First-principles data

Task: estimate the r²SCAN result for the MnFe3PtNi3(010) surface in Imm2, No. 44 (9.0 Å thick layer).
Answer: vacuum work function 4.51 eV

Task: estimate the r²SCAN result for neutral antisite Ga on the Li sublattice in LiIrGa2 in Fm-3m, No. 225 (32-atom supercell).
Answer: mean radial displacement of the defect's first coordination shell (positive outward) 0.070 Å and greatest distance moved by any host atom 0.317 Å

Task: estimate the r2SCAN+D3(BJ) result for CaCdI4 in C2/m, No. 12.
Answer: unit-cell parameter a 15.89 Å, cell length b 4.356 Å and unit-cell parameter c 7.562 Å

Task: estimate the r2SCAN+D3(BJ)-ATM result for the CaLaYAg(110) surface in P4mm, No. 99 (12.8 Å thick layer).
Answer: vacuum work function 2.89 eV

Task: estimate the r2SCAN+rVV10+SOC result for the ScIn2N3(010) surface in Immm, No. 71 (9.3 Å thick layer).
Answer: surface energy per unit area 1.25 J/m^2

Q: What does r²SCAN give for Ge2Sb4STe7 in Pm, No. 6 (remark: doubtful)?
A: The average electron effective mass is 0.25 mₑ.

Q: What does MACE-MPA-0 (machine-learned potential) give for a Sn-on-Si substitution (site 1 of 2) in Ge3Si2 in I-4m2, No. 119 (substituted fraction x = 1/20)?
A: The substitutional energy is 0.33 eV.

Task: estimate the r²SCAN result for neutral antisite Pt on the Ag sublattice in PtAgCuAl3 in Pmm2, No. 25 (pure-element reservoirs, 24-atom supercell).
Answer: formation energy E_f -1.04 eV

Q: What does GGA-PBEsol give for the Mg2CuAs2O8(001) surface in P-1, No. 2 (6.2 Å thick layer)?
A: The surface energy per unit area is 0.42 J/m^2.

Task: estimate the r2SCAN+rVV10 result for a neutral O vacancy (site 5 of 5) in Ca2VMnO7 in Cm (33-atom cell).
Answer: total spin moment per cell 8 μ_B and maximum local spin moment 2.383 μ_B

Task: estimate the r2SCAN+D3(BJ)-ATM result for Ba3W2O9 in R-3c, No. 167 (remark: doubtful: it includes the strain energy of another functional's geometry).
Answer: ΔHf -2.95 eV atom⁻¹

Task: estimate the MACE-MPA-0 (machine-learned potential) result for Mn2PdNi3 in P2/m, No. 10.
Answer: mean atomic volume 12.8 Å³/atom

Task: estimate the PET-MAD-S 1.6+D3(BJ) (machine-learned potential) result for Bi4STe4Se in Cm.
Answer: ΔHf -0.34 eV atom⁻¹

Q: What does PET-MAD-S 1.6 (machine-learned potential) give for HfNb4C3 in P63/mmc, No. 194?
A: The Hill-averaged shear modulus GH is 88.97 GPa, the Young's modulus (Voigt–Reuss–Hill average) is 230.3 GPa, the elastic stiffness c11 is 341.2 GPa, the elastic stiffness c12 is 118.8 GPa, the elastic stiffness c13 is 109.4 GPa and the elastic stiffness c33 is 322.8 GPa.

Task: estimate the GGA-PBEsol result for a Ni-on-Pt substitution (8-fold site) in Pt2AuZn7 in P3m1, No. 156 (substituted fraction x = 1/6).
Answer: substitutional energy 1.22 eV

Q: What does PBEsol+DMFT give for Nb substituting for Mo (site 2 of 2) in TaMo2ReSe8 in Pmm2 (1 in 4)?
A: The maximum long-time d-shell magnetic moment in the paramagnetic phase is 0.159 μ_B and the largest instantaneous d-shell magnetic moment is 1.766 μ_B.

Q: What does r2SCAN+rVV10 give for Sn2Ge2SeS5 in P21?
A: The average electron effective mass is 1.00 mₑ.

Task: estimate the r²SCAN result for the BaSrAg2Zn2(11-20) surface in P-3m1, No. 164 (6.9 Å thick layer) (remark: doubtful).
Answer: mean density of states in a window of roughly ±0.2 eV centred on EF 0.687 states/eV per atom

Q: What does r²SCAN give for a Hf-on-Ti substitution (site 1 of 2) in TiCo3 in C2/m, No. 12 (substituted fraction x = 1/9) (remark: doubtful)?
A: The unit-cell parameter a is 8.902 Å, the cell length b is 5.036 Å, the unit-cell parameter c is 6.992 Å, the mean distance between the dopant and its 12 nearest neighbours is 2.615 Å and the relative variation of the volume per atom is 1.137 %.

Q: What does LDA give for UIrSn in P-62m, No. 189?
A: The mean density of states in a window of roughly ±0.4 eV centred on EF is 2.002 states/eV per atom, the spin polarisation near the Fermi level is 71.20 % and the maximum local spin moment is 1.920 μ_B.

Task: estimate the WC result for the MoAl(100) surface in P4/nmm, No. 129 (4.8 Å thick layer).
Answer: vacuum work function 4.14 eV

Q: What does r2SCAN+rVV10 give for CaV2O5 in P21/m, No. 11?
A: The maximum local spin moment is 0.765 μ_B.

Task: estimate the r2SCAN+D4 result for the MgCdSSe(010) surface in Cm, No. 8 (8.3 Å thick layer).
Answer: theoretical VBM–CBM gap 2.78 eV

Q: What does MACE-MPA-0+D3(BJ) (machine-learned potential) give for a S-on-Se substitution (site 3 of 4) in SiSe2 in P21/c, No. 14 (substituted fraction x = 1/32)?
A: The substitutional energy is -0.39 eV.

Task: estimate the AM05 result for Ba3CaMg4P4H4 in I4mm.
Answer: average electron effective mass 0.36 mₑ

Q: What does r2SCAN-L give for an Au-on-Ti substitution in Ti2C in I41/amd, No. 141 (substituted fraction x = 1/16) (remark: doubtful: it includes the strain energy of another functional's geometry)?
A: The substitutional energy is 2.68 eV.

Q: What does HSE give for a neutral N-site vacancy (site 3 of 4) in ZnAl4GeN6 in Cm, No. 8 (36-atom supercell)?
A: The theoretical largest energy gap near the Fermi level is 2.030 eV, the theoretical highest occupied to lowest unoccupied eigenvalue gap is 1.087 eV, the total spin moment per cell is 1 μ_B and the maximum local spin moment is 0.097 μ_B.

Q: What does GGA-PBEsol give for Mg4Te3SO16 in P-43m?
A: The mean atomic volume is 24.7 Å³/atom.

Task: estimate the HSE result for W4Sn2TeS7Se4 in P1, No. 1 (short dopant–dopant distance) (remark: doubtful: the cells may differ in a second way, such as a distortion that only some of them made, so their differences needn't come from the stated change).
Answer: theoretical largest energy gap near the Fermi level 0.773 eV and theoretical highest occupied to lowest unoccupied eigenvalue gap 0.773 eV

Q: What does r²SCAN give for Te substituting for Cl in SrHOCl in P63mc (1 in 8)?
A: The total spin moment per cell is 1 μ_B and the maximum local spin moment is 0.505 μ_B.

Q: What does r2SCAN+rVV10 give for the Rb2PdCl3I(110) surface in Amm2, No. 38 (6.2 Å thick layer)?
A: The ionization potential is 5.42 eV.

Q: What does HSE give for a (11-20) film of TaWC2 (about 7 Å thick, with Nb for the outermost Ta)?
A: The theoretical VBM–CBM gap is 0.00 eV.